Computed values

At the PBEsol ΔSCF on r2SCAN+rVV10 geometries level, a surface Al atom (bonded to 5 O, and to F of the adsorbate; 3.3 Å below the adsorbate-free surface's top heavy atom) beside reacted ClF3 (split into ClFO (with O from the slab, with no bond to the surface) and 2 × F (on Al)) on amorphous Al2O3 with 7.2 OH per nm² (coverage 0.90 per nm²) (remark: its lab check passed, but had no case like this; one small patch, and a learned potential made the glass; the surface is metastable, as it has a lower form; other products may be lower) shows a core-level Al 2p3/2 binding-energy shift (relative to the substrate's own line) of -0.04 eV. At the PBEsol ΔSCF on r2SCAN+rVV10 geometries level, a surface Al atom (bonded to 6 Ru and 3 Al, and to Cl of the adsorbate; level with the adsorbate-free surface's top heavy atom) beside reacted SiCl4 (split into Cl2Si (on Ru) and 2 × Cl (on Al and Ru)) on bare RuAl (110) substrate (adsorbate coverage of 1.00 per nm²) (remark: its lab check passed, but had no case like this; other products may be lower) shows a core-level Al 2p3/2 binding-energy shift (relative to the substrate's own line) of 0.72 eV. According to HSE06 ΔSCF on r2SCAN+rVV10 geometries, a surface Al atom (bonded to 3 N, and to S of the adsorbate; level with the adsorbate-free surface's top heavy atom; Al-N 1.80 to 1.92 Å, Al-adsorbate S 2.54 Å) beside reacted EtSH (split into C2H5S (on Al) and H (on N)) on bare AlN(10-10) (coverage 1.08 per nm²) (remark: its lab check passed, but had no case like this; other products may be lower) has a core-level Al 2p3/2 binding-energy shift (relative to the substrate's own line) of 0.51 eV. At the r2SCAN ΔSCF on r2SCAN+rVV10 geometries level, a surface Al atom (bonded to 6 Ni and 4 Al, and to N of the adsorbate; level with the adsorbate-free surface's top heavy atom; one of 2 alike) beside adsorbed atomic N on bare NiAl (110) substrate (adsorbate coverage of 1.08 per nm²) (remark: its lab check passed, but had no case like this; a bond of the surface opens) shows a core-level Al 2p3/2 binding-energy shift (relative to the substrate's own line) of 0.49 eV, an initial-state part of the Al 2p3/2 shift (relative to the substrate's own line) of 0.60 eV and a final-state (screening) part of the Al 2p3/2 shift (relative to the substrate's own line) of -0.11 eV. At the HSE06 ΔSCF on r2SCAN+rVV10 geometries level, an Al atom (bonded to 3 C, and to O of the surface) of intact adsorbed AlEt3 on hydroxylated α-cristobalite SiO2(101) (single silanols, 4.9 OH/nm²) (adsorbate coverage of 0.61 per nm²) (remark: not checked against measurements) shows a core-level Al 2p3/2 binding-energy shift (relative to Al bonded to 3 C in gaseous AlEt3) of -1.40 eV. At the HSE06 ΔSCF on r2SCAN+rVV10 geometries level, an Al atom (bonded to 3 N, and to N of the surface) of intact adsorbed Al(NMe2)3 on NH2- and NH-covered beta-phase Si3N4(0001) (6.0 and 6.0 per nm², respectively) (adsorbate coverage of 0.67 per nm²) (remark: not checked against measurements) shows a core-level Al 2p3/2 binding-energy shift (relative to Al bonded to 3 N in gaseous Al(NMe2)3) of -2.13 eV.